Calculated properties

formula  space group  system  theory  remark  result
Sc₂GeHfO₇  Cm  (001) biaxial strain, ε = +2%  revTPSS  -  energy relative to the unstrained structure 6.128 meV atom⁻¹; mean biaxial stress (tension positive) 3.887 GPa
MgZnAl4O8  Cm  +1.5% biaxial strain in the (001) plane  GGA-PBE  -  energy relative to the unstrained structure 3.436 meV atom⁻¹; mean biaxial stress (tension positive) 3.807 GPa
HfSnO₄ (hafnium tin oxide)  Cmmm  +2% [100] uniaxial strain  GGA-PBE  -  energy relative to the unstrained structure 4.600 meV atom⁻¹; uniaxial stress (tension positive) 6.019 GPa
Sn₂GeSiO₈  Cmmm  -3% [010] uniaxial strain  MACE-MPA-0+D3(BJ) (machine-learned potential)  -  energy relative to the unstrained structure 13.39 meV atom⁻¹; uniaxial stress (tension positive) -14.34 GPa
TaNbN₂ (tantalum niobium nitride)  P6̄m2  (112̄0) biaxial strain, ε = +2%  PET-MAD-S 1.6 (machine-learned potential)  -  energy relative to the unstrained structure 13.47 meV atom⁻¹; mean biaxial stress (tension positive) 9.907 GPa
CoCuSn₂ intermetallic  P3̄m1  (112̄0)-plane biaxial strain: -1.5%, cell clamped out of plane  PET-MAD-S 1.6 (machine-learned potential)  -  energy relative to the unstrained structure 5.623 meV atom⁻¹; mean biaxial stress (tension positive) -3.521 GPa
GeSi₃O₈  P3  (0001) biaxial strain, ε = -1%  rigid-ion Morse (force field)  -  energy relative to the unstrained structure 1.509 meV atom⁻¹; mean biaxial stress (tension positive) -1.365 GPa
hexagonal La2O3  P-3m1  -0.5% biaxial strain in the (0001) plane  SevenNet-0 (machine-learned potential)  -  energy relative to the unstrained structure 0.523 meV atom⁻¹; mean biaxial stress (tension positive) -1.010 GPa
monoclinic AlNbO₄  -  +1.2% [100] uniaxial strain  revPBE  -  energy relative to the unstrained structure 1.064 meV atom⁻¹; uniaxial stress (tension positive) 2.305 GPa
InGaSeTe  Cm  (100) biaxial strain, ε = +1.5%  PET-OMAD-S+D3(BJ) (machine-learned potential)  -  energy relative to the unstrained structure 2.989 meV atom⁻¹; mean biaxial stress (tension positive) 1.150 GPa
Ba₂ZnN₂ (barium zinc nitride)  I4/mmm  (100)-plane biaxial strain: -3%, cell clamped out of plane  MACE-MPA-0 (machine-learned potential)  -  energy relative to the unstrained structure 18.57 meV atom⁻¹; mean biaxial stress (tension positive) -4.654 GPa
Mo₂SSeTe₂  P3m1  (0001) biaxial strain, ε = +1%  LDA  -  energy relative to the unstrained structure 2.621 meV atom⁻¹; mean biaxial stress (tension positive) 2.075 GPa
Lu₂GaScO₆ (lutetium gallium scandium oxide)  P6̄m2  +4.5% [11̄00] uniaxial strain  PET-MAD-S 1.6 (machine-learned potential)  -  energy relative to the unstrained structure 13.82 meV atom⁻¹; uniaxial stress (tension positive) 7.889 GPa
InGaN2  R3m  +0.75% biaxial strain in the (0001) plane  revPBE+D3  -  energy relative to the unstrained structure 1.299 meV atom⁻¹; mean biaxial stress (tension positive) 1.992 GPa
LaScFe₄ intermetallic  F4̄3m  uniaxial [001] strain of +3%, laterally clamped  GGA-PBEsol  doubtful  energy relative to the unstrained structure 5.027 meV atom⁻¹
cubic CsO4Cl  F-43m  +2.4% biaxial strain in the (001) plane, other dimensions held  PW91  -  energy relative to the unstrained structure 2.071 meV atom⁻¹; mean biaxial stress (tension positive) 0.602 GPa
Cd₂HgZnS₄ (cadmium mercury zinc sulfide)  P3m1  (0001) biaxial strain, ε = +0.8%  PET-OMAD-S (machine-learned potential)  -  energy relative to the unstrained structure 0.988 meV atom⁻¹; mean biaxial stress (tension positive) 0.800 GPa
ZrTi₃O₈ (zirconium titanium oxide)  C222  -2.4% [001] uniaxial strain  PET-OMat-S (machine-learned potential)  -  energy relative to the unstrained structure 3.091 meV atom⁻¹; uniaxial stress (tension positive) -3.283 GPa
In₂Al₅ intermetallic  R3̄m  +2.4% [112̄0] uniaxial strain  PET-OMAD-S (machine-learned potential)  -  energy relative to the unstrained structure 0.997 meV atom⁻¹; uniaxial stress (tension positive) 0.688 GPa
half-Heusler LiMgAs  -  +1.5% [001] uniaxial strain  PBE+D2  -  energy relative to the unstrained structure 1.058 meV atom⁻¹; uniaxial stress (tension positive) 1.179 GPa
ScTaO₄ (scandium tantalum oxide)  I4̄m2  -3% [100] uniaxial strain  PET-OMat-S (machine-learned potential)  -  energy relative to the unstrained structure 11.41 meV atom⁻¹; uniaxial stress (tension positive) -8.894 GPa
Mg₁₄AlGa intermetallic  Amm2  sheared by +4.5% between the [100] and [001] axes  CHGNet 0.3.0 (machine-learned potential)  -  energy relative to the unstrained structure 1.214 meV atom⁻¹; shearing stress 0.387 GPa
FeB-type TiB  -  sheared by +2.25% between the [100] and [001] axes  MACE-MPA-0 (machine-learned potential)  -  energy relative to the unstrained structure 2.217 meV atom⁻¹; shearing stress 3.010 GPa
Li₄TiO₄ (lithium titanium oxide)  Cmcm  -1% [001] uniaxial strain  rigid-ion Morse (force field)  -  energy relative to the unstrained structure 0.415 meV atom⁻¹; uniaxial stress (tension positive) -1.307 GPa